First-principles data

compound	space group	case	method	density of states within about 0.2 eV of the Fermi level [states/eV per atom]	spin polarisation near the Fermi level [%]	largest spin moment on one atom [μB]
(110) tetragonal Pt2Ni3 surface	I4/mmm	slab thickness = 7.6 Å	r2SCAN+rVV10	1.079	-55.01	1.035
(010) monoclinic Ca2Mn2P2N surface	C2/m	slab thickness = 9.2 Å	PBEsol	0.620	0.46	1.446